With optB86b-vdW on r2SCAN geometries, we obtain for Ti(Sc) in AlSc (Pm-3m, No. 221) (remark: not checked against measurements) a solution energy (against bulk Ti and bulk Sc) of 0.61 eV.
With optB86b-vdW on r2SCAN geometries, we obtain for In(N) in titanium(III) nitride (TiN) (Fm-3m, No. 225) (remark: not checked against measurements) a solution energy (against bulk In and N2) of 11.10 eV.
Calculations on boron trapped by the nitrogen vacancy in Ti2CN (I41/amd, No. 141) (B with 6 Ti neighbours, one C atom relocated onto the N sublattice, energy includes vacancy creation, B sourced from B2H6 with H2 evolved, removed N to its pure element) with DFT-r2SCAN (remark: not checked against measurements) yield a solution energy (without zero-point energy) of 3.04 eV and a solution energy (with zero-point energy) of 2.72 eV.
With DFT-r2SCAN, we obtain for an additional bismuth atom in the amorphous Ru50Ti50 matrix (geometry-optimized from the largest cavities, site average) (remark: not checked against measurements; a learned potential made the glass) a solution energy (against bulk Bi) of 1.41 eV.
Calculations on Cl(i) in molybdenum mononitride (MoN) (Pnma, No. 62) (lowest-energy site, Cl kicks out N and occupies its site, Cl coordinated by 6 Mo and 7 N, host N displaced off-lattice, Cl referenced to gas-phase Cl2) with DFT-r2SCAN (remark: not checked against measurements; the defect's cell may have distorted, which slightly raises its energy; the small cell strains the interstitial, raising its energy) yield a solution energy (without zero-point energy) of 5.76 eV and a solution energy (with zero-point energy) of 5.81 eV.
With RPBE on r2SCAN geometries, we obtain for Li(Au) in gold dialuminide (AuAl2) (Fm-3m, No. 225) (Δμi ≤ 0 and vacancy E_f ≥ 0 as the only bounds on the rich limits, no limits from other compounds) (remark: not checked against measurements) a solution energy (Au-rich, Li from bulk Li) of 2.22 eV and a solution energy (Al-rich, Li from bulk Li) of 0.96 eV.
Calculations on an additional silver atom in the amorphous GeSe2 matrix (in charge state -1, EF = (E_VBM + E_CBM)/2, averaged over the most favourable site per cell) with r2SCAN+rVV10 on r2SCAN geometries (remark: not checked against measurements; a learned potential made the glass; the guest binds to a flaw of the glass in some cells) yield a solution energy (against bulk Ag) of -0.13 eV and a solution energy (against a free Ag atom) of -3.30 eV.
Calculations on Sb on W's site in W2C (P-31m) (rich limits set by the pure elements or spontaneous vacancies, ignoring other compounds) with RPBE on r2SCAN geometries (remark: not checked against measurements) yield a solution energy (W-rich, Sb from bulk Sb) of 4.34 eV and a solution energy (C-rich, Sb from bulk Sb) of 4.29 eV.
Calculations on Mo(Ta) in Ta4N5 (I4/m, No. 87) with PBEsol on r2SCAN geometries (remark: not checked against measurements) yield a solution energy (against bulk Mo and bulk Ta) of 1.77 eV.
Calculations on boron trapped by the aluminum vacancy in Al3Ni2 (P-3m1, No. 164) (energetically preferred Al site, B adjacent to 6 Ni and 6 Al, includes forming the vacancy, boron uptake from B2H6 giving off H2, removed atom going to pure aluminum) with DFT-r2SCAN (remark: not checked against measurements) yield a solution energy (without zero-point energy) of 2.23 eV and a solution energy (with zero-point energy) of 1.83 eV.
With r2SCAN+rVV10 on rescaled r2SCAN geometries, we obtain for chlorine trapped by the aluminum vacancy in niobium trialuminide (NbAl3) (I4/mmm, No. 139) (energetically preferred Al site, Cl adjacent to 4 Nb and 8 Al, includes forming the vacancy, chlorine uptake from HCl giving off H2, removed atom going to pure aluminum) (remark: not checked against measurements) a solution energy (without zero-point energy) of 3.86 eV and a solution energy (with zero-point energy from r2SCAN) of 3.84 eV.
Calculations on interstitial Ti in a-SiCN:H with 21 at.% H (in charge state +2, EF = (E_VBM + E_CBM)/2, averaged over the most favourable site per cell) with r2SCAN+rVV10 on r2SCAN geometries (remark: not checked against measurements; the glass is a bond-switching model; the guest binds to a flaw of the glass in some cells) yield a solution energy (against bulk Ti) of -1.06 eV and a solution energy (against a free Ti atom) of -5.94 eV.
With HSE06 on r2SCAN geometries, we obtain for Zn interstitial in hydrogenated amorphous silicon (a-Si:H, 10 at.% H) (in charge state +2, EF = (E_VBM + E_CBM)/2, averaged over the most favourable site per cell) (remark: not checked against measurements; a learned potential made the glass; charge or spin leaves the guest in some cells; an electronic state is unsure; the glass settled further in some cells) a solution energy (against a free Zn atom) of -0.20 eV.
With PBEsol on rescaled r2SCAN geometries, we obtain for Ar(i) in cobalt disilicide (CoSi2) (Fm-3m, No. 225) (Ar replaces Co and the displaced Co goes off-lattice (lowest-energy site), 8 Si/1 Co neighbours, vs. Ar gas) (remark: not checked against measurements) a solution energy (without zero-point energy) of 7.14 eV and a solution energy (with zero-point energy from r2SCAN) of 7.18 eV.
Calculations on one H2 molecule in a-CaMgSi2O6 (lowest-energy solute site in one amorphous cell, centred 2.6 Å from the nearest atom of the solute-free host, minimum solute–host separation r(H–O) = 2.42 Å) with PBE0-D3(BJ) on r2SCAN+rVV10 geometries (remark: not checked against measurements; a learned potential made the glass) yield a solution energy (from the free gas, negative if bound) of -0.24 eV.
With r2SCAN+rVV10 on r2SCAN geometries, we obtain for an additional titanium atom in the amorphous Al3O3N matrix (charge state 0, ground-state site in each structural model, averaged over models) (remark: not checked against measurements; a learned potential made the glass) a solution energy (against bulk Ti) of 1.72 eV and a solution energy (against a free Ti atom) of -3.15 eV.
Calculations on an additional manganese atom in the amorphous Al2O3 matrix (in charge state +1, EF = (E_VBM + E_CBM)/2, averaged over the most favourable site per cell) with DFT-r2SCAN (remark: not checked against measurements; a learned potential made the glass; charge or spin leaves the guest in some cells) yield a solution energy (against bulk Mn) of 1.16 eV and a solution energy (against a free Mn atom) of -2.07 eV.
Calculations on an extra germanium atom in phosphosilicate glass with a 1:8 P-to-Si ratio (in charge state +3, EF = (E_VBM + E_CBM)/2, averaged over the most favourable site per cell) with DD-PBE0 on r2SCAN geometries (remark: not checked against measurements; the glass is a bond-switching model) yield a solution energy (against a free Ge atom) of 1.73 eV.
Calculations on Ge on Rh's site in RhSi (Pnma) (rich limits set by the pure elements or spontaneous vacancies, ignoring other compounds) with RPBE on r2SCAN geometries (remark: not checked against measurements) yield a solution energy (Rh-rich, Ge from bulk Ge) of 2.99 eV and a solution energy (Si-rich, Ge from bulk Ge) of 1.41 eV.
Calculations on an additional iridium atom in the amorphous MgAl2O4 matrix (in charge state +2, EF = (E_VBM + E_CBM)/2, averaged over the most favourable site per cell) with DD-PBE0 on r2SCAN geometries (remark: not checked against measurements; a learned potential made the glass) yield a solution energy (against a free Ir atom) of -2.55 eV.
With DFT-r2SCAN, we obtain for atomic Y incorporated interstitially in a-C:H ([H] = 36 at.%) (in charge state +2, EF = (E_VBM + E_CBM)/2, averaged over the most favourable site per cell) (remark: not checked against measurements; the glass is a bond-switching model; charge or spin leaves the guest in some cells; the glass settled further in some cells) a solution energy (against bulk Y) of 1.67 eV and a solution energy (against a free Y atom) of -2.44 eV.
With optB86b-vdW on r2SCAN geometries, we obtain for Au on Pd's site in Pd2Si (P-62m) (the lowest of the inequivalent sites) (remark: not checked against measurements) a solution energy (against bulk Au and bulk Pd) of 0.89 eV.
With DFT-r2SCAN, we obtain for interstitial Ni in a-SiCN:H with 21 at.% H (in charge state -1, EF = (E_VBM + E_CBM)/2, averaged over the most favourable site per cell) (remark: not checked against measurements; the glass is a bond-switching model; the guest binds to a flaw of the glass in some cells; the glass settled further in some cells) a solution energy (against bulk Ni) of 0.63 eV and a solution energy (against a free Ni atom) of -3.96 eV.
With r2SCAN+rVV10, we obtain for one H2O molecule in a-MgAl2O4 (lowest-energy solute site in one amorphous cell, centred 2.02 Å from the nearest atom of the solute-free host, minimum solute–host separation r(H–O) = 1.50 Å) (remark: not checked against measurements; a learned potential made the glass; bonds of the glass change; for the intact gas, which may also react with the glass) a solution energy (from the free gas, negative if bound) of -1.29 eV and a zero-point correction to the solution energy of 0.11 eV.